Simulation summary

1. CuHgO2 [P3m1]: PBEsol electronic density of states near the Fermi level (within about 0.2 eV) 0.786 states/eV per atom, average Fermi velocity 1.933 10⁵ m/s, elastic stiffness coefficient c11 124.5 GPa, elastic stiffness coefficient c12 109.3 GPa, elastic stiffness coefficient c13 134.1 GPa, elastic stiffness coefficient c33 267.0 GPa
2. SbAlPAs [Pmm2, #25]: PBEsol electronic density of states near the Fermi level (within about 0.2 eV) 0.213 states/eV per atom, polycrystalline shear modulus in the Voigt-Reuss-Hill approximation 29.68 GPa, E_Hill 75.48 GPa, Voigt-Reuss-Hill Poisson ratio ν_VRH 0.271, longitudinal wave velocity of the polycrystalline aggregate 4.362 km/s, transverse sound velocity vt of the polycrystalline aggregate 2.443 km/s